DFT results

With r²SCAN, we obtain for lanthanum palladium antimonide (LaPd6Sb4) (P-6m2, No. 187) a formation energy of -0.63 eV/atom. With r2SCAN+rVV10, we obtain for CaAl2Se2S2 (Fddd) (no spin) a formation energy of -1.52 eV/atom. Calculations on Al2CS (I-42d, No. 122) with r2SCAN+rVV10 yield a formation energy of -0.72 eV/atom. Calculations on calcium nickel scandium selenide (Ca7NiSc16Se32) (C2/m, No. 12) with r²SCAN yield a formation energy of -1.97 eV/atom. With r²SCAN, we obtain for niobium vanadium carbide (NbVC) (P3m1, No. 156) a formation energy of -0.51 eV/atom. With r²SCAN, we obtain for Y2CuGe3 (Fmmm) a formation energy of -0.73 eV/atom. With r²SCAN, we obtain for PrThRh2 (Amm2) a formation energy of -0.84 eV/atom. Calculations on the Li-Pt-Sn compound Li6Pt2Sn (R-3m, No. 166) with r²SCAN yield a formation energy of -0.53 eV/atom. With r2SCAN+rVV10, we obtain for the Hf-Cd-Ga-Al compound Hf4CdGa10Al (P4mm, No. 99) a formation energy of -0.36 eV/atom. With r2SCAN+U, we obtain for Li12ZnFe3(HPO4)4(PO4)4 (P-1, No. 2) a formation energy of -2.33 eV/atom. With HSE, we obtain for Be2Si2As3P (C2) a formation energy of -0.33 eV/atom. With r2SCAN+rVV10, we obtain for cadmium zinc beryllium selenide (Cd24ZnBe7Se32) (P-43m, No. 215) a formation energy of -0.74 eV/atom. With r²SCAN, we obtain for NdMnO4 (P21/c) a formation energy of -2.59 eV/atom. With HSE, we obtain for Sb2O2S (Pnnm, No. 58) a formation energy of -0.80 eV/atom. Calculations on CaSc2Rh3 (P4/mmm) with r²SCAN yield a formation energy of -0.85 eV/atom. With PBE0, we obtain for pyrochlore Ho2Ti2O7 a formation energy of -3.53 eV/atom.